Calculated properties

adsorbate-free Ru (0001) facet, C atom (bonded to H and 2 C; one of 2 alike) of intact adsorbed MgCp2, surface coverage 0.99 nm⁻² by RPBE ΔSCF on r2SCAN+rVV10 geometries (remark: not checked against measurements; partly dissociated, with a bond stretched by over 18%) => core-level C 1s binding-energy shift (relative to C bonded to H, 2 C and Mg in gaseous MgCp2, after adding the adsorbate-free surface's work function) -0.73 eV
dried amorphous SiO2, with strained, exposed Si and 1.4 free OH per nm², C atom (in CH3; bonded to 3 H, and to Si of the surface) of reacted AlMe3 (split into C2H6Al (on O) and CH3 (on Si)), coverage 0.69 per nm² by HSE06 ΔSCF on r2SCAN+rVV10 geometries (remark: not checked against measurements; one small patch, and a learned potential made the glass; the surface is metastable, as it has a lower form; other products may be lower) => C 1s XPS chemical shift vs. gas-phase Al(CH3)3 (its C bonded to 3 H and Al) 1.01 eV
Mo(110), with half a layer of O in threefold hollows (2×1), C atom (bonded to 3 H and C; one of 4 alike) of intact adsorbed SiH3(NiPr2), coverage 0.89 per nm² by RPBE ΔSCF on r2SCAN+rVV10 geometries (remark: not checked against measurements; at best metastable, as a reacted form is lower; the hole is probably overscreened in this small cell) => C 1s core-level shift relative to C bonded to 3 H and one C in gas-phase SiH<sub>3</sub>(NiPr<sub>2</sub>) after adding the work function of the adsorbate-free surface -0.76 eV
bare AlN(10-10), C atom (bonded to 3 H and Al, and to Al of the surface) of intact adsorbed AlMe3, coverage 1.08 per nm² by HSE06 ΔSCF on r2SCAN+rVV10 geometries (remark: not checked against measurements; at best metastable, as a reacted form is lower) => C 1s XPS chemical shift vs. gas-phase Al(CH3)3 (its C bonded to 3 H and Al) -0.65 eV
amorphous Al2O3 with 7.2 OH per nm², C atom (bonded to 3 H and O) of intact adsorbed MeOH, coverage 0.90 per nm² by HSE06 ΔSCF on r2SCAN+rVV10 geometries (remark: not checked against measurements; one small patch, and a learned potential made the glass; the surface is metastable, as it has a lower form) => binding-energy shift of the C 1s XPS peak relative to C attached to 3 H and one O in gaseous methyl alcohol 0.09 eV
clean NiAl(110) slab, C atom (bonded to 3 H and N; one of 8 alike) of intact adsorbed Zr(NMe2)4, surface coverage 1.08 nm⁻² by PBEsol ΔSCF on r2SCAN+rVV10 geometries (remark: not checked against measurements) => C 1s binding energy shift relative to C bonded to 3 H and N in gas-phase Zr(NMe2)4, with the work function of the adsorbate-free surface added -0.82 eV
clean RuAl(110) slab, C atom (in C10H9Co2O4; bonded to C and 2 Co, and to 2 Ru of the surface) of reacted dicobalt hexacarbonyl tert-butylacetylene (split into C10H9Co2O4 (on Al and Ru), 2 × CO (on Ru) and H (on Ru)), surface coverage 1.00 nm⁻² by PBEsol ΔSCF on r2SCAN+rVV10 geometries (remark: not checked against measurements; other products may be lower) => core-level C 1s binding-energy shift (relative to C bonded to H, C and 2 Co in gaseous CCTBA, after adding the adsorbate-free surface's work function) -1.26 eV
hydroxylated monoclinic HfO<sub>2</sub>(-111) surface (2.3 terminal OH/nm², 2.3 bridging OH/nm²), C atom (in C2H7N, which has no bond to the surface; bonded to 3 H and N; one of 2 alike) of reacted Zr(NMe2)4 (split into C6H18N3Zr (on Hf and O) and C2H7N (with H from the slab, with no bond to the surface)), surface coverage 0.76 nm⁻² by r2SCAN ΔSCF on r2SCAN+rVV10 geometries (remark: not checked against measurements; other products may be lower) => ΔBE(C 1s) relative to C bound to 3 H and N in Zr(NMe2)4(g) -0.20 eV, initial-state contribution to the C 1s core-level shift relative to C bonded to 3 H and N in gas-phase Zr(NMe2)4 0.45 eV, final-state (screening) part of the C 1s shift (relative to C bonded to 3 H and N in gaseous Zr(NMe2)4) -0.65 eV
adsorbate-free Co (0001) facet, C atom (in C4H10Al; bonded to 3 H and C; one of 2 alike) of reacted AlEt3 (split into C4H10Al (on Co) and C2H5 (on Co)), surface coverage 1.19 nm⁻² by PBEsol ΔSCF on r2SCAN+rVV10 geometries (remark: not checked against measurements; other products may be lower) => core-level C 1s binding-energy shift (relative to C bonded to 3 H and C in gaseous AlEt3, after adding the adsorbate-free surface's work function) -1.02 eV
Si(100)-(2×1), with one OH and one H on each dimer, and every OH on the same side of the row, C atom (in C7H6O; bonded to H and 2 C; one of 5 alike) of reacted benzaldehyde (inserted into a surface Si-Si bond), coverage 0.85 per nm² by r2SCAN ΔSCF on r2SCAN+rVV10 geometries (remark: not checked against measurements; other products may be lower) => core-level C 1s binding-energy shift (relative to C bonded to H and 2 C in gaseous benzaldehyde, 1.38 and 1.39 Å from its heavy neighbours) -1.73 eV, initial-state part of the C 1s shift (relative to C bonded to H and 2 C in gaseous benzaldehyde, 1.38 and 1.39 Å from its heavy neighbours) -0.51 eV, final-state (screening) part of the C 1s shift (relative to C bonded to H and 2 C in gaseous benzaldehyde, 1.38 and 1.39 Å from its heavy neighbours) -1.22 eV
clean (001)-oriented C54 TiSi<sub>2</sub> surface, C atom (bonded to 3 H and N; one of 3 alike) of intact adsorbed NMe3, surface coverage 0.64 nm⁻² by PBEsol ΔSCF on r2SCAN+rVV10 geometries (remark: not checked against measurements; the thin slab distorts; the surface is metastable, as it has a lower form) => core-level C 1s binding-energy shift (relative to C bonded to 3 H and N in gaseous NMe3, after adding the adsorbate-free surface's work function) -1.23 eV
bare TiN(100), C atom (bonded to H and 2 C, and to Ti of the surface) of intact adsorbed (benzene)(1,3-cyclohexadiene)ruthenium, coverage 0.86 per nm² by PBEsol ΔSCF on r2SCAN+rVV10 geometries (remark: not checked against measurements; partly dissociated, with a bond stretched by over 18%) => core-level C 1s binding-energy shift (relative to C bonded to H, 2 C and Ru in gaseous Ru(C6H6)(chd), 1.41, 1.42 and 2.24 Å from its heavy neighbours, after adding the adsorbate-free surface's work function) -2.93 eV
Ge(100)-p(2×2) (clean, buckled dimers), C atom (bonded to 3 H and C; one of 2 alike) of intact adsorbed acetylacetone (enol), surface coverage 0.78 nm⁻² by PBEsol ΔSCF on r2SCAN+rVV10 geometries (remark: not checked against measurements) => C 1s XPS chemical shift vs. C bonded to 3 H and one C (1.50 Å bond to its heavy neighbor) in gaseous acetylacetone -1.40 eV
β-Ga2O3 (C2/m), C on O's site next to C on O's site, charge +2, on the O site with 3 Ga at 1.84 to 1.94 Å, atom: C with 1 C at 1.25 Å and 1 Ga at 2.01 Å, part of the defect by HSE06 ΔSCF on r2SCAN geometries (remark: such values missed their lab check) => C 1s BE shift referenced to the C_i defect with charge +4 -7.22 eV
Ir(111) slab with a p(2×2) array of O adatoms in threefold fcc positions (¼ monolayer), C atom (bonded to 3 H and Si; C-Si 1.86 Å; one of 3 alike) of intact adsorbed SiMe4, surface coverage 0.98 nm⁻² by RPBE ΔSCF on r2SCAN+rVV10 geometries (remark: not checked against measurements; the hole is probably overscreened in this small cell) => core-level C 1s binding-energy shift (relative to C bonded to 3 H and Si in gaseous SiMe4, after adding the adsorbate-free surface's work function) -0.56 eV
nitrided SiO<sub>2</sub>/4H-SiC (polar faces), C atom (bonded to 1 O at 1.44 Å and 3 Si at 1.92 to 1.95 Å; 0.7 Å into the 4H-SiC from the interface at the C face (000-1) of 4H-SiC) in a stack by HSE06 ΔSCF (remark: atoms' shifts narrowly missed their lab check; one small model of the interface) => C 1s XPS peak shift toward higher binding energy from the average position inside the 4H-SiC 2.31 eV
diamond (carbon), pair made of a C vacancy and substitutional N, charge +1, atom: C with 1 N at 1.48 Å and 3 C at 1.53 to 1.55 Å, 1.5 Å from the defect by PBEsol ΔSCF on r2SCAN geometries (remark: such values missed their lab check) => C 1s core-level shift relative to the perfect crystal 1.28 eV
adsorbate-free Al (111) facet, C atom (in C3H9Si; bonded to 3 H and Si; one of 3 alike) of the adsorbed product of the step SiMe3(NMe2) → SiMe3* + NMe2*, surface coverage 0.91 nm⁻² by r2SCAN ΔSCF on r2SCAN+rVV10 geometries (remark: not checked against measurements; the product may have lower forms) => C 1s core-level shift vs. C bound to 3 H and Si in gas-phase DMATMS after adding the work function of the adsorbate-free surface -1.73 eV, ΔBE_initial(C 1s) vs. C bonded to 3 H and Si in Me3SiNMe2(g), with Φ of the adsorbate-free surface added 0.26 eV, core-hole screening contribution to the C 1s BE shift with respect to C bonded to 3 H and one Si in the free Me3SiNMe2 molecule, with the pre-adsorption work function added -1.99 eV
adsorbate-free W (110) facet, C atom (bonded to 3 H and C; C-C 1.50 Å) of intact adsorbed acetone, surface coverage 0.88 nm⁻² by r2SCAN ΔSCF on r2SCAN+rVV10 geometries (remark: not checked against measurements) => core-level C 1s binding-energy shift (relative to C bonded to 3 H and C in gaseous acetone, after adding the adsorbate-free surface's work function) -1.61 eV, initial-state part of the C 1s shift (relative to C bonded to 3 H and C in gaseous acetone, after adding the adsorbate-free surface's work function) 1.24 eV, final-state (screening) part of the C 1s shift (relative to C bonded to 3 H and C in gaseous acetone, after adding the adsorbate-free surface's work function) -2.85 eV
adsorbate-free Cu (111) facet, C atom (bonded to O and Ru, and to Cu of the surface; one of 2 alike) of intact adsorbed tricarbonyl(1,3-cyclohexadiene)ruthenium, surface coverage 1.14 nm⁻² by r2SCAN ΔSCF on r2SCAN+rVV10 geometries (remark: not checked against measurements; at best metastable, as a reacted form is lower) => core-level C 1s binding-energy shift (relative to C bonded to O and Ru in gaseous Ru(chd)(CO)3, after adding the adsorbate-free surface's work function) -2.22 eV, initial-state part of the C 1s shift (relative to C bonded to O and Ru in gaseous Ru(chd)(CO)3, after adding the adsorbate-free surface's work function) 1.01 eV, final-state (screening) part of the C 1s shift (relative to C bonded to O and Ru in gaseous Ru(chd)(CO)3, after adding the adsorbate-free surface's work function) -3.23 eV